Compound & Symmetry & System & Theory & Result \\
\hline
TiSn2NbSe8 & P3m1 & -2% biaxial strain in the (0001) plane & HSE06+D3(BJ) & calculated VBM–CBM gap 0.00 eV \\
dibromogermane (GeH₂Br₂) & C2/c & - & rVV10 & electron effective mass m* 0.53 m_e \\